DFT results

Calculations on Sc3PdO (space group I4/mcm) with SCAN+rVV10 (remark: doubtful: it includes the strain energy of another functional's geometry) yield a formation energy per atom of -1.83 eV atom⁻¹.